At the OFR2 level, the SrNi2Ga2 (100) surface (No. 129) (8.4 Å film) shows a WF of 3.48 eV.

At the rSCAN level, the ScAu3 (001) surface (No. 59) (14.9 Å film) shows a WF of 4.51 eV.

According to HISS, a (11-20) surface slab of Ni2CuIn2 (about 8 Å thick (on the ordered crystal's own axes), with Al for the outermost In) has a WF of 4.44 eV.

According to DFT-PBEsol, the (001) surface of SrMgAu (Pnma) (13.4 Å film) has a WF of 2.60 eV.

At the DFT-HSE06 level, the Mg2LaZn2Sn2 (11-20) surface (No. 166) (9.4 Å film) shows a WF of 3.87 eV.

At the LAK level, the Ba2PtPd (010) surface (No. 11) (4.6 Å film) shows a WF of 2.03 eV.

At the DFT-r2SCAN level, the ScRhPtIn (100) surface (No. 119) (10.7 Å film) shows a WF of 3.97 eV.

At the DFT (LDA) level, a (10-10) surface slab of BaCu2Al (about 7 Å thick (on the ordered crystal's own axes), with Au for the outermost Cu) shows a WF of 3.64 eV.

According to HSE03, the Mg3Ru2PtSn3 (10-10) surface (No. 189) (19.4 Å film) has a WF of 4.16 eV.

According to DFT-r2SCAN, the (110) surface of Rh3NiGa2 (P4/mmm) (4.2 Å film) has a WF of 4.80 eV.

According to r2SCAN+rVV10, the TaRu2In (110) surface (No. 123) (9.0 Å film) has a WF of 4.72 eV.

According to DFT (LDA), the CaMgAuIn (110) surface (No. 12) (8.2 Å film) has a WF of 4.00 eV.

At the DFT-HSE06 level, the LiTaIrAl (110) surface (No. 216) (10.8 Å film) shows a WF of 3.79 eV.

At the SOGGA level, the (11-20) surface of Ru5Rh (P-6m2) (5.4 Å film) shows a WF of 4.58 eV.

According to GAM, the (11-20) surface of BeHfSi (P63/mmc) (9.2 Å film) has a WF of 4.62 eV.

According to DFT-HSE06, the Nb2V2C3 (001) surface (No. 12) (14.9 Å film) has a WF of 3.63 eV.

According to DFT-PBEsol, the (110) surface of TiNb4Mo5 (P4/mmm) (6.8 Å film) has a WF of 4.66 eV.

According to vdW-DF3-opt2, the AlB2-type scandium diboride (10-11) surface (No. 191) (8.5 Å film) has a WF of 4.10 eV. Experimentally, ScB2 (P6/mmm) has a work function of 2.8 eV (Richardson value, stabilized emission, thermionic emission).

At the r2SCAN+D3(BJ) level, the (110) surface of Hf4IrAu (P4/mmm) (4.6 Å film) shows a WF of 4.01 eV.

According to DFT-HSE06, the (110) surface of EuHg (Pm-3m) (13.4 Å film) has a WF of 2.90 eV.

At the DFT-r2SCAN level, the (010) surface of Bi3SbTe2 (C2/c) (13.9 Å film) shows a WF of 3.74 eV.

According to HISS, the (100) surface of V8Mo (I4/mmm) (4.5 Å film) has a WF of 3.78 eV.

At the DFT-r2SCAN level, the point defect Br_S in a sheet of YZnPS (1 in 8) (remark: doubtful) shows a WF of 4.58 eV.

At the DFT-HSE06 level, the CaLa2Te3 (10-10) surface (No. 164) (3.9 Å film) shows a WF of 3.70 eV.

According to HISS, the Co8Ga (001) surface (No. 139) (3.5 Å film) (remark: doubtful: the cells may be in different spin or electronic states, so their differences needn't come from the stated change) has a WF of 4.15 eV.

At the HSEsol level, a (110) surface slab of PdCuZnAl (about 11 Å thick, with Sn for the outermost Al) shows a WF of 4.62 eV.

According to DFT-r2SCAN, a (100) surface slab of La2Pd2Sn (about 12 Å thick (on the ordered crystal's own axes), with Lu for the outermost La) has a WF of 3.38 eV.

According to DFT-PBEsol, the RhNi3 (111) surface (No. 221) (6.2 Å film) has a WF of 5.16 eV.

At the AM05 level, the Co5Cu2 (100) surface (No. 71) (4.9 Å film) shows a WF of 4.20 eV.

At the DFT-HSE06 level, the ZrPt7Ge2 (100) surface (No. 139) (8.0 Å film) shows a WF of 4.82 eV.

According to DFT-HSE06, the (100) surface of RuCo2Cu (I-4m2) (5.3 Å film) has a WF of 4.36 eV.

At the vdW-DF-C09 level, a (001) surface slab of Fe2Co (about 12 Å thick ({110} on the underlying cubic axes)) shows a WF of 4.75 eV.